Q: What does SevenNet-l3i5 (machine-learned potential) give for TiMo2Co2Si3 (Cmcm) (remark: doubtful: the cell and its end members may not have kept one structure)?
A: The mixing enthalpy with respect to Cmcm Ti₃Co₂Si₃ and Cmcm Mo₃Co₂Si₃ is -17.92 meV per atom.